MgRh3B [Pm-3m]
functional: r²SCAN+rVV10
net moment: 0.0 μB per atom

BaCaHf2O6 [R3]
functional: DFT-HSE06
net moment: 0.0 μB per atom

Ba4Ce4O11(O2) [Pm]
functional: DFT-r2SCAN
net moment: 0.0 μB per atom

langasite-type Ca3Al3NbSi2O14
functional: DFT-HSE06
net moment: 0.0 μB per atom

Ti19N20 [I4/m]
functional: DFT-r2SCAN
net moment: 0.0 μB per atom

Ir28Zn28B [P3]
functional: DFT-r2SCAN
net moment: 0.0 μB per atom

Ti2PSe2 [P6_3mc]
functional: DFT-r2SCAN
remark: the magnetic order is undecided
net moment: 0.0 μB per atom

Sc10Nb6C15 [Im-3m]
functional: DFT-r2SCAN
net moment: 0.0 μB per atom

Ag7V8O24 [P1]
functional: DFT-r2SCAN
remark: the magnetic order is undecided
net moment: 0.0 μB per atom

GaAs (gallium arsenide) [P31m]
functional: r²SCAN+rVV10
net moment: 0.0 μB per atom

CaAu4ZnIn [I-4m2]
functional: DFT-r2SCAN
net moment: 0.0 μB per atom

InS2 [P-3m1]
functional: optB86b-vdW
net moment: 0.0 μB per atom